## amorphous In-Ga-O with In:Ga = 1:2, O atom (bonded to 2 In and 1 Ga at 1.82 to 2.20 Å), defect-free, quenched sample 7
r2SCAN results
remark: such values missed their lab check; a learned potential made the glass
NQCC C_Q for ¹⁷O: 5.60 MHz
asymmetry η_Q of the quadrupole coupling tensor: 0.86